Computed values

With BEEF-vdW (Quantum ESPRESSO), we obtain for O2 on O-covered Os(0001) (θO = 3/4 ML) an E_act (O2 diss.) of 0.67 eV and a dissociative ΔE_ads of O2 of -2.33 eV.